Calculated properties

[r2SCAN+rVV10] AgTe3 (space group Im-3m), (321) surface: E_surf = 0.43 J m⁻²
[r²SCAN] rorisite (calcium chlorofluoride) (space group P4/nmm, No. 129): shear modulus G = 30 GPa, tensile modulus = 75 GPa